DFT results

CaLaCuSe2Te (Cmcm), Cl substituting for Te, 1 in 6
functional: GGA-PBEsol
calculated largest eigenvalue gap in the neighborhood of the Fermi level: 0.878 eV
calculated E_gap (HOMO-LUMO): 0.000 eV

Mg2CdZnO4 (P4/mmm), neutral Zn vacancy, 32-atom cell
functional: r2SCAN meta-GGA
remark: doubtful: the moment doesn't fit the electron count, so bands are partly filled on this k-mesh
calculated largest eigenvalue gap in the neighborhood of the Fermi level: 1.940 eV
calculated E_gap (HOMO-LUMO): 0.000 eV

tetragonal GaAlAsSb (P4̄m2, tetragonal), neutral vacancy on the Ga sublattice (V_{Ga}), 32-atom cell
functional: r2SCAN meta-GGA
calculated largest eigenvalue gap in the neighborhood of the Fermi level: 0.401 eV
calculated E_gap (HOMO-LUMO): 0.000 eV

wolframite-type InVO4 (P2/c), H substituting for O (4-fold site), 1 in 32
functional: r2SCAN+D3(BJ)
remark: doubtful: the cells may differ in a second way, such as a distortion that only some of them made, so their differences needn't come from the stated change
calculated largest eigenvalue gap in the neighborhood of the Fermi level: 1.903 eV
calculated E_gap (HOMO-LUMO): 0.763 eV

cubic Ca₆GeO₈ (Fm3̄m, cubic), neutral vacancy on the Ca sublattice (V_{Ca}), 30-atom cell
functional: B3PW91
remark: doubtful: the run may have ended in a false, metastable or unconverged electronic or spin state
calculated largest eigenvalue gap in the neighborhood of the Fermi level: 3.191 eV
calculated E_gap (HOMO-LUMO): 0.000 eV
maximum local spin moment: 0.370 Bohr magnetons

chalcopyrite copper gallium selenide (I4̄2d, tetragonal), C substitutional on Ga (C_{Ga}), 1 in 8
functional: HSE06 hybrid DFT
calculated largest eigenvalue gap in the neighborhood of the Fermi level: 0.522 eV
calculated E_gap (HOMO-LUMO): 0.000 eV
experiment: undoped CuGaSe2 (chalcopyrite, I-42d): band gap = 1.7 eV

rhombohedral InAlO₃ (R3, rhombohedral), Zn substitutional on Al (Zn_{Al}) (site 2 of 2), 1 in 8
functional: r2SCAN meta-GGA
calculated largest eigenvalue gap in the neighborhood of the Fermi level: 2.756 eV
calculated E_gap (HOMO-LUMO): 0.000 eV

thortveitite (scandium disilicate) (C2/m, monoclinic)
functional: HISS
calculated largest eigenvalue gap in the neighborhood of the Fermi level: 7.412 eV
calculated E_gap (HOMO-LUMO): 7.412 eV